Relaxed structures from a DFT study of In on B's site at the As core of the 90° Shockley partial in BAs (F-43m)

They can include metastable forms and reference structures, such as a clean host or a free molecule. Learned potentials proposed many of the starting structures, and made any amorphous part.

The defect in the dipole's cell (As288B287In, charge +2), relaxed in r2SCAN:
576
Lattice="16.5858 -16.6472 0.0114 18.557 16.6472 -0.0169 0 0 13.5337" pbc="T T T"
As 17.345 -14.204 0.021
B 19.256 -13.495 0.023
As 13.293 -11.433 0.013
As 19.157 -11.421 0.016
B 15.245 -10.733 0.017
B 21.075 -10.704 0.011
As 15.208 -8.646 0.012
As 21.041 -8.65 0.008
B 17.164 -7.963 0.011
As 17.179 -5.884 0.011
As 22.984 -5.92 0.003
B 24.932 -5.266 0.018
B 7.258 -5.161 0.008
B 13.265 -5.166 0.007
B 19.14 -5.204 0.007
As 24.959 -3.215 0.03
As 7.192 -3.07 0.002
As 13.342 -3.079 0.007
As 19.217 -3.129 0.007
B 21.185 -2.456 -0.002
B 3.222 -2.429 0.023
B 15.353 -2.412 0.008
As 15.571 -0.336 0.021
B 0.998 0.353 0.03
B 17.552 0.351 0.003
As 17.785 2.425 0.008
As 6.496 2.489 0.006
As 12.067 2.552 0.021
B 25.716 3.006 0
B 19.769 3.118 0.003
B 14.001 3.176 0.008
As 25.835 5.142 0.019
As 14.08 5.228 0.008
As 19.885 5.194 0.005
B 16.022 5.901 0.005
B 21.866 5.876 0.007
As 10.252 7.974 -0.008
As 16.056 7.962 0.006
As 21.905 7.964 0.006
B 12.193 8.632 0.014
B 17.998 8.656 0.002
B 23.873 8.659 0.009
As 12.184 10.672 0.031
As 17.981 10.728 0
As 23.861 10.757 0.003
B 14.107 11.368 -0.004
B 19.919 11.43 0.001
As 19.843 13.508 0
B 15.959 14.156 -0.012
B 26.906 -2.586 0.11
As 2.996 -0.337 0.063
B 6.746 0.395 0.077
B 11.607 0.568 0.292
As 27.208 -0.589 0.42
B 9.952 0.563 0.991
As 29.515 -0.538 1.543
As 9.327 2.54 1.528
As 10.306 -2.999 1.59
B 7.368 5.964 1.643
As 14.43 -14.223 1.709
B 16.353 -13.504 1.714
As 16.24 -11.427 1.708
As 22.043 -11.397 1.693
B 12.288 -10.712 1.707
B 18.176 -10.732 1.706
As 18.137 -8.658 1.702
As 23.933 -8.651 1.678
As 12.265 -8.62 1.699
B 20.077 -7.967 1.7
B 25.877 -8.007 1.694
B 8.284 -7.945 1.709
B 14.229 -7.938 1.706
As 25.874 -5.978 1.704
As 14.239 -5.852 1.705
As 20.088 -5.904 1.699
As 8.288 -5.824 1.697
B 16.217 -5.184 1.704
B 22.034 -5.232 1.696
B 10.28 -5.118 1.65
As 22.09 -3.172 1.696
As 4.247 -3.101 1.718
As 16.295 -3.105 1.707
B 29.707 -2.575 1.698
B 24.031 -2.525 1.712
B 6.204 -2.362 1.728
B 12.384 -2.351 1.682
B 18.281 -2.426 1.7
As 24.168 -0.463 1.679
As 18.473 -0.352 1.691
B 20.47 0.339 1.667
B 33.242 0.334 1.682
B 14.692 0.365 1.726
As 14.899 2.442 1.702
As 20.724 2.41 1.69
As 3.649 2.456 1.708
In 28.751 2.915 1.686
B 16.857 3.125 1.701
B 22.752 3.076 1.693
B 5.528 3.195 1.688
B 11.181 3.299 1.683
As 16.965 5.198 1.698
As 22.847 5.17 1.697
As 11.205 5.305 1.692
As 28.822 5.409 1.694
B 24.846 5.842 1.717
B 13.144 5.93 1.697
B 18.926 5.89 1.697
As 13.16 7.968 1.704
As 18.968 7.967 1.696
As 24.874 7.964 1.703
B 15.093 8.651 1.697
B 20.925 8.662 1.696
As 15.076 10.707 1.697
As 20.913 10.747 1.695
B 17.001 11.408 1.693
B 22.867 11.458 1.696
As 16.929 13.474 1.687
B 18.839 14.195 1.69
As 18.629 16.288 1.696
B 27.807 -5.322 1.754
As 27.802 -3.292 1.8
As 12.729 -0.278 1.766
B 3.97 0.376 1.768
As 26.368 2.199 1.782
As 6.034 -0.265 1.865
B 26.08 0.193 1.93
As 9.849 -0.232 3.024
B 8.356 3.274 3.249
B 9.401 -2.296 3.291
As 8.332 5.297 3.315
As 17.348 -14.203 3.408
B 19.257 -13.491 3.407
As 13.29 -11.437 3.4
As 19.155 -11.423 3.398
B 15.244 -10.736 3.399
B 21.076 -10.722 3.391
As 21.037 -8.665 3.389
As 9.262 -8.628 3.426
As 15.208 -8.65 3.396
B 17.164 -7.966 3.395
B 22.97 -7.986 3.376
B 11.252 -7.936 3.391
As 17.18 -5.888 3.393
As 22.968 -5.948 3.385
As 11.259 -5.819 3.371
B 24.911 -5.326 3.39
B 13.254 -5.151 3.398
B 19.139 -5.205 3.392
B 7.307 -5.101 3.4
As 24.918 -3.309 3.397
As 30.646 -3.212 3.408
As 13.31 -3.056 3.407
As 19.215 -3.132 3.39
As 7.298 -2.967 3.392
B 21.175 -2.453 3.387
B 3.205 -2.433 3.401
B 15.338 -2.405 3.404
As 21.328 -0.376 3.376
As 32.316 -0.409 3.355
As 2.979 -0.34 3.415
As 15.551 -0.33 3.44
B 23.275 0.292 3.353
B 30.309 0.259 3.373
B 1.005 0.356 3.393
B 11.788 0.395 3.442
B 17.558 0.352 3.409
As 17.79 2.426 3.393
As 23.639 2.364 3.448
As 12.03 2.483 3.372
As 6.473 2.556 3.394
B 13.976 3.14 3.39
B 19.776 3.115 3.388
B 32.019 3.125 3.418
As 25.829 5.135 3.431
As 14.066 5.208 3.388
As 19.89 5.196 3.388
B 16.014 5.888 3.388
B 21.873 5.88 3.389
B 27.821 5.918 3.425
B 10.254 5.964 3.375
As 10.253 7.99 3.386
As 16.051 7.954 3.387
As 21.914 7.974 3.387
B 12.197 8.633 3.4
B 17.993 8.651 3.388
B 23.888 8.678 3.392
As 12.19 10.667 3.42
As 17.977 10.723 3.386
As 23.887 10.79 3.385
B 14.106 11.378 3.394
B 19.914 11.425 3.385
As 19.835 13.502 3.381
B 15.955 14.162 3.381
B 26.819 -2.606 3.508
B 25.698 3.002 3.515
As 30.158 2.298 3.612
B 6.924 0.561 3.689
As 26.489 -0.61 3.814
B 8.569 0.554 4.398
As 24.209 -0.575 4.933
As 9.196 2.522 4.927
As 10.293 -2.997 5.04
B 7.374 5.952 5.03
As 14.462 -14.21 5.114
B 16.376 -13.502 5.114
As 16.243 -11.426 5.095
As 22.04 -11.389 5.091
B 12.287 -10.743 5.091
B 18.178 -10.731 5.091
As 18.136 -8.66 5.088
As 23.936 -8.655 5.065
As 12.253 -8.645 5.08
B 14.222 -7.955 5.086
B 20.075 -7.972 5.083
B 25.874 -7.994 5.087
B 8.277 -7.932 5.107
As 25.871 -5.964 5.095
As 14.237 -5.866 5.083
As 20.084 -5.912 5.083
As 8.285 -5.822 5.095
B 27.807 -5.317 5.123
B 16.217 -5.192 5.085
B 22.028 -5.247 5.077
B 10.273 -5.117 5.068
As 22.074 -3.198 5.078
As 4.227 -3.118 5.086
As 16.301 -3.113 5.086
B 24.013 -2.589 5.075
B 29.659 -2.532 5.095
B 6.164 -2.365 5.083
B 18.285 -2.427 5.084
B 12.337 -2.345 5.119
As 18.483 -0.352 5.094
As 29.482 -0.448 5.068
B 20.457 0.344 5.077
B 33.248 0.345 5.054
B 3.851 0.373 5.122
B 14.574 0.371 5.144
As 14.883 2.441 5.091
As 20.7 2.418 5.095
As 3.646 2.462 5.09
B 16.853 3.12 5.083
B 22.698 3.098 5.107
B 5.533 3.214 5.09
B 11.131 3.175 5.058
As 11.179 5.235 5.062
As 16.963 5.196 5.081
As 22.836 5.183 5.089
As 28.885 5.181 5.082
B 13.123 5.897 5.08
B 18.926 5.886 5.08
B 24.839 5.86 5.102
As 13.149 7.948 5.087
As 18.967 7.963 5.079
As 24.868 7.973 5.089
B 15.088 8.633 5.078
B 20.924 8.656 5.08
As 15.077 10.69 5.077
As 20.909 10.74 5.076
B 16.999 11.409 5.078
B 22.86 11.445 5.076
As 16.932 13.481 5.074
B 18.846 14.196 5.075
As 18.647 16.29 5.066
As 27.792 -3.288 5.161
As 5.801 -0.283 5.172
As 12.497 -0.256 5.24
As 26.985 2.34 5.159
B 28.98 3.079 5.157
B 27.529 0.297 5.315
As 8.675 -0.262 6.404
B 9.142 -2.326 6.666
As 21.42 -0.381 6.73
As 32.362 -0.377 6.748
B 23.472 0.302 6.702
B 30.414 0.298 6.72
As 23.74 2.371 6.746
B 8.355 3.254 6.659
As 8.324 5.282 6.716
As 17.359 -14.201 6.8
B 19.266 -13.493 6.797
As 13.291 -11.439 6.785
As 19.16 -11.42 6.784
B 15.244 -10.736 6.786
B 21.077 -10.703 6.778
As 9.279 -8.668 6.784
As 15.204 -8.651 6.78
As 21.042 -8.649 6.775
B 11.254 -7.958 6.769
B 17.162 -7.965 6.78
B 22.979 -7.967 6.76
As 17.178 -5.886 6.779
As 22.986 -5.919 6.77
As 11.27 -5.847 6.751
B 24.932 -5.266 6.786
B 7.256 -5.157 6.782
B 13.262 -5.172 6.775
B 19.141 -5.203 6.776
As 24.961 -3.215 6.797
As 30.645 -3.237 6.765
As 7.191 -3.067 6.772
As 13.34 -3.083 6.775
As 19.22 -3.128 6.776
B 21.191 -2.452 6.768
B 3.222 -2.429 6.792
B 15.351 -2.414 6.776
As 2.998 -0.337 6.833
As 15.569 -0.338 6.79
B 1.002 0.355 6.803
B 6.747 0.396 6.844
B 17.549 0.351 6.773
As 17.781 2.425 6.78
As 29.996 2.377 6.821
As 6.498 2.489 6.772
As 12.066 2.553 6.788
B 25.82 3.012 6.799
B 19.762 3.118 6.78
B 31.952 3.127 6.781
B 13.999 3.176 6.774
As 25.848 5.134 6.781
As 14.079 5.228 6.775
As 19.885 5.194 6.776
B 10.253 5.942 6.751
B 16.021 5.901 6.772
B 21.867 5.878 6.779
B 27.84 5.85 6.77
As 10.252 7.974 6.759
As 16.056 7.962 6.772
As 21.905 7.965 6.776
B 12.193 8.631 6.781
B 17.997 8.657 6.77
B 23.873 8.658 6.78
As 12.183 10.67 6.798
As 17.981 10.729 6.769
As 23.861 10.757 6.772
B 14.108 11.363 6.764
B 19.918 11.431 6.769
As 19.843 13.509 6.769
B 15.945 14.174 6.759
B 26.904 -2.589 6.876
B 11.606 0.568 7.059
As 27.213 -0.592 7.178
B 9.951 0.563 7.757
As 29.494 -0.567 8.31
As 9.327 2.54 8.295
As 23.934 -8.651 8.445
B 10.28 -5.12 8.417
As 10.305 -3.001 8.357
B 12.383 -2.352 8.449
As 24.233 -0.411 8.448
B 20.475 0.34 8.434
B 11.181 3.299 8.45
B 7.369 5.964 8.41
As 14.422 -14.213 8.478
B 16.353 -13.5 8.481
As 16.243 -11.425 8.475
As 22.045 -11.396 8.46
B 12.259 -10.78 8.474
B 18.179 -10.729 8.473
As 12.237 -8.666 8.466
As 18.139 -8.656 8.469
B 8.29 -7.958 8.476
B 14.212 -7.967 8.473
B 20.081 -7.962 8.467
B 25.877 -8.008 8.462
As 25.873 -5.98 8.471
As 14.229 -5.87 8.472
As 20.094 -5.897 8.466
As 8.29 -5.83 8.464
B 27.805 -5.327 8.521
B 16.21 -5.193 8.471
B 22.044 -5.221 8.463
As 22.108 -3.154 8.464
As 4.248 -3.1 8.484
As 16.292 -3.111 8.474
B 29.702 -2.594 8.463
B 24.06 -2.496 8.481
B 6.203 -2.358 8.495
B 18.28 -2.428 8.467
As 18.475 -0.353 8.458
As 12.728 -0.279 8.533
B 33.239 0.345 8.45
B 3.976 0.377 8.535
B 14.689 0.364 8.492
As 26.735 2.313 8.543
As 14.894 2.442 8.469
As 20.733 2.41 8.457
As 3.661 2.457 8.475
B 28.874 2.985 8.47
B 16.85 3.125 8.468
B 22.772 3.075 8.459
B 5.536 3.196 8.454
As 28.828 5.125 8.462
As 16.963 5.199 8.464
As 22.856 5.168 8.464
As 11.205 5.305 8.459
B 24.859 5.833 8.483
B 13.144 5.929 8.464
B 18.923 5.891 8.464
As 13.16 7.968 8.471
As 18.966 7.967 8.463
As 24.877 7.957 8.47
B 15.093 8.648 8.464
B 20.924 8.664 8.463
As 15.077 10.703 8.463
As 20.912 10.748 8.462
B 16.998 11.414 8.459
B 22.866 11.458 8.463
As 16.922 13.484 8.453
B 18.836 14.198 8.457
As 18.626 16.291 8.463
As 27.797 -3.299 8.566
As 6.036 -0.263 8.632
B 26.19 0.281 8.706
As 9.848 -0.232 9.79
B 8.358 3.274 10.017
B 22.972 -7.984 10.143
As 11.257 -5.828 10.135
B 9.4 -2.295 10.056
As 21.342 -0.372 10.136
As 32.285 -0.385 10.109
B 23.295 0.301 10.109
B 30.234 0.303 10.075
As 29.964 2.385 10.107
As 12.028 2.483 10.139
B 19.771 3.115 10.146
B 31.941 3.116 10.141
As 8.332 5.297 10.082
B 10.254 5.963 10.143
As 17.977 10.723 10.15
As 23.888 10.79 10.149
As 19.835 13.502 10.146
B 15.942 14.175 10.143
As 17.362 -14.201 10.163
B 19.268 -13.489 10.168
As 13.287 -11.446 10.162
As 19.158 -11.421 10.164
B 15.242 -10.741 10.164
B 21.079 -10.72 10.158
As 9.278 -8.672 10.165
As 15.204 -8.656 10.162
As 21.04 -8.663 10.156
B 17.162 -7.968 10.161
B 11.249 -7.948 10.153
As 17.18 -5.89 10.159
As 22.972 -5.944 10.152
B 24.914 -5.322 10.157
B 13.251 -5.157 10.163
B 19.14 -5.204 10.157
B 7.306 -5.097 10.16
As 24.925 -3.303 10.163
As 30.644 -3.222 10.17
As 13.309 -3.06 10.172
As 19.219 -3.131 10.155
As 7.298 -2.964 10.156
B 3.205 -2.433 10.167
B 15.336 -2.407 10.17
B 21.182 -2.448 10.152
As 2.982 -0.34 10.179
As 15.55 -0.332 10.205
B 1.011 0.357 10.155
B 11.787 0.396 10.208
B 17.555 0.351 10.173
As 17.786 2.426 10.155
As 23.702 2.362 10.18
As 6.476 2.556 10.162
B 25.811 3.008 10.246
B 13.974 3.14 10.158
As 25.842 5.129 10.203
As 14.065 5.208 10.155
As 19.89 5.195 10.151
B 27.84 5.842 10.165
B 16.013 5.888 10.155
B 21.874 5.881 10.151
As 10.252 7.989 10.153
As 16.05 7.953 10.154
As 21.913 7.974 10.151
B 12.197 8.631 10.167
B 17.992 8.651 10.153
B 23.888 8.676 10.155
As 12.189 10.665 10.187
B 14.106 11.372 10.16
B 19.913 11.426 10.151
B 26.823 -2.6 10.275
B 6.925 0.561 10.456
As 26.508 -0.595 10.582
B 8.569 0.554 11.166
As 24.213 -0.57 11.694
As 9.196 2.521 11.696
As 14.463 -14.211 11.832
B 16.376 -13.502 11.843
As 23.936 -8.655 11.832
As 12.254 -8.645 11.845
B 20.076 -7.972 11.848
B 8.277 -7.931 11.841
As 14.237 -5.866 11.849
As 20.085 -5.911 11.849
As 8.285 -5.822 11.843
B 22.029 -5.245 11.843
B 10.273 -5.117 11.829
As 22.076 -3.195 11.843
As 10.293 -2.997 11.804
B 24.017 -2.584 11.84
B 29.658 -2.535 11.844
B 6.164 -2.365 11.848
B 18.286 -2.427 11.848
As 29.477 -0.454 11.8
B 20.457 0.344 11.833
B 33.248 0.341 11.807
As 20.703 2.417 11.838
B 16.853 3.12 11.847
B 22.703 3.097 11.83
B 28.983 3.078 11.803
B 11.131 3.174 11.826
As 11.179 5.235 11.83
As 16.963 5.196 11.847
As 22.837 5.183 11.847
B 13.123 5.897 11.847
B 18.926 5.885 11.844
B 7.374 5.952 11.798
As 18.967 7.963 11.844
B 15.088 8.633 11.846
B 20.924 8.656 11.844
As 15.077 10.69 11.845
As 20.909 10.74 11.841
B 16.999 11.408 11.839
B 22.86 11.445 11.841
As 16.933 13.479 11.832
B 18.846 14.196 11.837
As 18.648 16.289 11.821
As 16.243 -11.426 11.856
As 22.04 -11.389 11.858
B 12.287 -10.743 11.853
B 18.178 -10.731 11.856
As 18.136 -8.659 11.853
B 14.222 -7.955 11.852
B 25.874 -7.994 11.853
As 25.871 -5.964 11.862
B 27.806 -5.317 11.89
B 16.217 -5.192 11.851
As 27.792 -3.287 11.927
As 4.228 -3.118 11.851
As 16.301 -3.113 11.851
B 12.337 -2.345 11.884
As 18.483 -0.352 11.854
As 5.801 -0.283 11.938
B 3.852 0.373 11.888
B 14.573 0.371 11.91
As 26.987 2.342 11.937
As 14.883 2.441 11.857
As 3.646 2.462 11.855
B 5.533 3.214 11.857
As 28.886 5.182 11.851
B 24.839 5.86 11.866
As 13.149 7.948 11.854
As 24.868 7.974 11.85
As 12.497 -0.256 12.006
B 27.53 0.298 12.098
As 8.675 -0.262 13.171
As 30.189 2.277 13.315
B 9.143 -2.327 13.432
B 30.464 0.233 13.422
B 8.353 3.254 13.427
B 13.473 -13.517 13.518
As 9.263 -8.623 13.522
B 22.978 -7.968 13.526
B 11.257 -7.945 13.53
As 11.272 -5.839 13.514
As 30.646 -3.229 13.529
As 21.407 -0.384 13.49
As 32.392 -0.41 13.501
B 23.449 0.294 13.461
As 23.681 2.372 13.481
As 8.324 5.282 13.484
B 10.253 5.942 13.519
B 27.82 5.928 13.508
